DFT results

ZrNiAl in P-62m / r2SCAN+rVV10 / crystallographic density Dx: 6.22 g/cc / energy above the convex hull of competing phases: -60 meV per atom / cohesive energy: 5.55 eV/atom / D(EF): 0.34 per eV per atom
Hf8C3N2 in No. 12 / r2SCAN meta-GGA / crystallographic density Dx: 12.88 g/cc / energy above the convex hull of competing phases: 18 meV per atom / cohesive energy: 7.61 eV/atom / D(EF): 0.37 per eV per atom
Ta2CAs in No. 194 / r2SCAN meta-GGA / crystallographic density Dx: 13.12 g/cc / energy above the convex hull of competing phases: -1 meV per atom / cohesive energy: 7.27 eV/atom / D(EF): 0.28 per eV per atom
Er4Pd3Cu in No. 229 / r2SCAN meta-GGA / crystallographic density Dx: 10.73 g/cc / energy above the convex hull of competing phases: 27 meV per atom / D(EF): 0.59 per eV per atom
Ag2W2O7 in No. 2 / r2SCAN meta-GGA / crystallographic density Dx: 7.68 g/cc / energy above the convex hull of competing phases: -7 meV per atom / cohesive energy: 5.52 eV/atom
Ti2CCl2 MXene / vdW-DF3-opt2 / crystallographic density Dx: 3.89 g/cc / energy above the convex hull of competing phases: -109 meV per atom / D(EF): 0.33 per eV per atom
Pd3Cu in No. 139 / OFR2 / crystallographic density Dx: 11.43 g/cc / D(EF): 1.55 per eV per atom
MgSnF4 in No. 5 / r2SCAN+rVV10 / crystallographic density Dx: 4.42 g/cc / energy above the convex hull of competing phases: 45 meV per atom / cohesive energy: 4.59 eV/atom
SC16 GaAs / r2SCAN+rVV10 / crystallographic density Dx: 5.77 g/cc / energy above the convex hull of competing phases: 150 meV per atom / cohesive energy: 3.34 eV/atom / D(EF): 0.00 per eV per atom; vs experimental value: GaAs (F-43m): cohesive energy = 154.7 kcal/mol, or 3.354 eV per atom; GaAs (zincblende, F-43m): density = 5.32 g/cm³ (300 K)
NdNiO2 in P4/mmm / r2SCAN meta-GGA / crystallographic density Dx: 7.76 g/cc / energy above the convex hull of competing phases: 167 meV per atom / D(EF): 0.16 per eV per atom
AuCu3-type USn3 / r2SCAN meta-GGA / crystallographic density Dx: 9.67 g/cc / energy above the convex hull of competing phases: -7 meV per atom / cohesive energy: 4.06 eV/atom / D(EF): 0.75 per eV per atom; vs experimental value: density = 9.95 g/cm³ (L12)
SrMo6Te6 in P-6 / r2SCAN+rVV10 / crystallographic density Dx: 6.96 g/cc / energy above the convex hull of competing phases: -20 meV per atom / cohesive energy: 4.61 eV/atom / D(EF): 0.15 per eV per atom
rock-salt TaC in Fm-3m, no spin / r2SCAN meta-GGA / crystallographic density Dx: 14.43 g/cc / cohesive energy: 8.44 eV/atom / D(EF): 0.299 per eV per atom; vs experimental value: TaC (NaCl type, Fm-3m): density = 14.65 g/cm³ (X-ray); TaC (NaCl-type, Fm-3m): cohesive energy = 8.485 eV per atom
ScNiB3 in Cmcm / r2SCAN meta-GGA / crystallographic density Dx: 4.94 g/cc / energy above the convex hull of competing phases: 65 meV per atom / cohesive energy: 6.03 eV/atom / D(EF): 0.19 per eV per atom
Cu2HgSiTe2Se2 in No. 5 / r2SCAN+rVV10 / crystallographic density Dx: 6.44 g/cc / energy above the convex hull of competing phases: 31 meV per atom / cohesive energy: 3.25 eV/atom
Na2ZrGe2O7 in No. 2 / r2SCAN meta-GGA / crystallographic density Dx: 4.06 g/cc / energy above the convex hull of competing phases: -6 meV per atom / cohesive energy: 5.34 eV/atom
LaGd15Cu16O48 in No. 155 / HSE06 hybrid DFT / crystallographic density Dx: 8.17 g/cc / energy above the convex hull of competing phases: 120 meV per atom
monazite-type LaVO4 / r2SCAN meta-GGA / crystallographic density Dx: 5.05 g/cc / energy above the convex hull of competing phases: 10 meV per atom / cohesive energy: 6.59 eV/atom
La5Sb4I in No. 71 / r2SCAN+rVV10 / crystallographic density Dx: 6.28 g/cc / energy above the convex hull of competing phases: 18 meV per atom / cohesive energy: 4.88 eV/atom / D(EF): 0.41 per eV per atom
Ta2MoC3 in No. 71 / r2SCAN meta-GGA / crystallographic density Dx: 12.56 g/cc / energy above the convex hull of competing phases: 100 meV per atom / cohesive energy: 7.81 eV/atom / D(EF): 0.37 per eV per atom
FeCo5 in No. 65 / r2SCAN meta-GGA / crystallographic density Dx: 8.73 g/cc / energy above the convex hull of competing phases: 10 meV per atom / cohesive energy: 4.78 eV/atom / D(EF): 0.79 per eV per atom
HfMnSb2 in No. 164 / r2SCAN meta-GGA / crystallographic density Dx: 8.45 g/cc / energy above the convex hull of competing phases: -13 meV per atom / cohesive energy: 4.12 eV/atom / D(EF): 0.38 per eV per atom
Pd4GeSb in No. 62 / r2SCAN+rVV10 / crystallographic density Dx: 10.68 g/cc / energy above the convex hull of competing phases: 13 meV per atom / cohesive energy: 4.59 eV/atom / D(EF): 0.31 per eV per atom
Ca2Ge3O8 in C2/m / r2SCAN meta-GGA / crystallographic density Dx: 4.67 g/cc / energy above the convex hull of competing phases: 15 meV per atom / cohesive energy: 5.30 eV/atom
Li3RhH4 in No. 63 / r2SCAN meta-GGA / crystallographic density Dx: 2.90 g/cc / energy above the convex hull of competing phases: -15 meV per atom / cohesive energy: 2.91 eV/atom
SrCaPb in Pnma / r2SCAN meta-GGA / crystallographic density Dx: 5.20 g/cc / energy above the convex hull of competing phases: -34 meV per atom / cohesive energy: 3.00 eV/atom
L12 Pt3In in Pm-3m / r2SCAN meta-GGA / crystallographic density Dx: 17.96 g/cc / energy above the convex hull of competing phases: -39 meV per atom / cohesive energy: 5.27 eV/atom / D(EF): 0.78 per eV per atom; vs experimental value: density = 18.33 g/cm³ (yixunite, given as specific gravity)
Ni8Co3Ge(PO4)8 in No. 1 / r2SCAN+U / crystallographic density Dx: 4.25 g/cc / energy above the convex hull of competing phases: 31 meV per atom
CdPuO4 in No. 12 / r2SCAN meta-GGA / crystallographic density Dx: 9.36 g/cc / energy above the convex hull of competing phases: 66 meV per atom / cohesive energy: 4.76 eV/atom
Sc3Mg2Tc in Cmmm / r2SCAN+rVV10 / crystallographic density Dx: 3.71 g/cc / energy above the convex hull of competing phases: -9 meV per atom / cohesive energy: 3.96 eV/atom / D(EF): 0.76 per eV per atom
Mg3IrO6 in No. 146 / r2SCAN meta-GGA / crystallographic density Dx: 5.74 g/cc / energy above the convex hull of competing phases: 24 meV per atom / cohesive energy: 5.00 eV/atom
La4SbTe7 in No. 115 / r2SCAN meta-GGA / crystallographic density Dx: 6.76 g/cc / energy above the convex hull of competing phases: 12 meV per atom / cohesive energy: 4.44 eV/atom / D(EF): 0.18 per eV per atom